DFT results

Within ωB97M-V//ωB97X-D3(BJ), the gas-phase dissociation AlPhCl2⁺ → AlCl2 + Ph⁺ (remark: not checked against measurements) is found to have a dissociation energy at 0 K of 3.06 eV.
Within ωB97M-V//ωB97X-D3(BJ), the gas-phase dissociation PH2Me⁺ → PH2 + CH3⁺ (remark: not checked against measurements) is found to have a dissociation energy at 0 K of 3.84 eV.
Within ωB97M-V//ωB97X-D3(BJ), the gas-phase dissociation TaMe2⁻ → TaMe⁻ + CH3 (remark: not checked against measurements; a ground state's spin is unsure) is found to have a dissociation energy at 0 K of 3.01 eV.
gas-phase fragmentation of the RuH(PF₃)⁻ anion to RuH⁻ and neutral PF₃ was studied in ωB97M-V//ωB97X-D3(BJ) (remark: not checked against measurements; spin-contaminated), where its dissociation energy at 0 K equals 2.59 eV.
Within ωB97M-V//ωB97X-D3(BJ), the gas-phase dissociation C2H3Cl⁻ (in loosely held pieces) → CHClCH⁻ (as loosely held pieces) + H (parent molecule: chloroethylene) (remark: not checked against measurements; the ion is at best metastable) is found to have a dissociation energy at 0 K of 1.44 eV.
the gas-phase dissociation GaCpMe2⁻ (rearranged) → GaMe2 + Cp⁻ was studied in ωB97M-V//ωB97X-D3(BJ) (remark: not checked against measurements), where its dissociation energy at 0 K equals 1.25 eV.
the gas-phase dissociation GaCl⁻ → Ga + Cl⁻ was studied in ωB97M-V//ωB97X-D3(BJ) (remark: not checked against measurements), where its dissociation energy at 0 K equals 1.32 eV.
the gas-phase dissociation COCl2⁻ → CCl2 + O⁻ was studied in ωB97M-V//ωB97X-D3(BJ) (remark: not checked against measurements), where its dissociation energy at 0 K equals 6.91 eV.
the In(OH)₂⁻ + H dissociation channel of isolated InH(OH)₂⁻ was studied in ωB97M-V//ωB97X-D3(BJ) (remark: not checked against measurements), where its dissociation energy at 0 K equals 1.36 eV.
the gas-phase dissociation AlMeEt⁻ → AlEt + CH3⁻ was studied in ωB97M-V//ωB97X-D3(BJ) (remark: not checked against measurements), where its dissociation energy at 0 K equals 2.74 eV.
the reaction TaClBr₃⁺(g) → TaBr₃(g) + Cl⁺(g) was studied in ωB97M-V//ωB97X-D3(BJ) (remark: not checked against measurements; a ground state's spin is unsure), where its dissociation energy at 0 K equals 10.34 eV.
the dissociation of Ru(CO)₃(PH₃)⁺ into Ru(CO)₂(PH₃) and CO⁺ in the gas phase was studied in ωB97M-V//ωB97X-D3(BJ) (remark: not checked against measurements), where its dissociation energy at 0 K equals 9.24 eV.